compound, system, method, remark, result
Cl absorbed interstitially just under the (100) surface of Mo, "1.3 Cl/nm², most stable site at a depth of 2.15–4.3 Å", RPBE on rescaled rev-vdW-DF2 geometries, "the same calculation in rev-vdW-DF2 missed its lab check on pure metals; metastable, as a structure with a displaced host atom lies over 1 eV lower", absorption energy E_abs of Cl referenced to HCl(g) − 1/2 H2(g) (negative when exothermic) 6.80 eV; energy referenced to chlorine adsorbed on the surface 8.71 eV
In-Ga-O in the amorphous phase (In:Ga at. ratio 1:1), "Ga atom (neighbours O at 1.84, 2.00, 2.00 and 2.05 Å; H at 1.64 Å; nearest metal In at 3.29 Å; 1.64 Å from the defect) at an O vacancy with one H 3.3 Å away (charge -1; as H on metal; the missing O was bonded to 1 In and 2 Ga; the metals nearest to the vacant site are In at 1.5 Å, Ga at 1.7 Å, Ga at 2.7 Å, Ga at 3.5 Å and In at 3.7 Å)", r2SCAN ΔSCF, "not checked against measurements; a learned potential made the glass; metals trap two of the electrons, and in HSE06 such forms are almost never as stable as charge +1; without the cell's charged background, about 0.2 eV higher per unit of positive charge", "E_B(Ga 2p) − ⟨E_B(Ga 2p, defect-free film)⟩ 0.10 eV"
m-zirconium(IV) oxide, "H_i-Si_Zr associate, charge 0, spin 1/2, about C1 symmetry, nucleus: O with 3 Zr at 2.10 to 2.20 Å, 2.63 Å from the atom with the most spin", DFT-HSE06, this charge is never the stable one, smallest-magnitude principal value of the ¹⁷O hyperfine tensor -17.0 MHz; ¹⁷O A-tensor eigenvalue of intermediate magnitude -17.0 MHz; ¹⁷O A-tensor eigenvalue of largest magnitude -29.6 MHz; A_iso^core(¹⁷O) 2.97 MHz
β-trisilicon tetranitride, "C_Si-Al_Si associate, total magnetic moment 2 μB for q = +1 and 1 μB for q = 0", DD-r2SCAN, the same atoms are lower as another defect; from an extrapolated curve; such values missed their lab check, "Franck–Condon shift d_FC in charge state +1, from the geometry of charge state 0 0.88 eV; S (q = +1, from the q = 0 geometry) 15"